Calculated properties

Within r2SCAN, As1 Mn1 Pd1 (Pnma) is found to have a net magnetic moment μ of 1.34 μB/atom.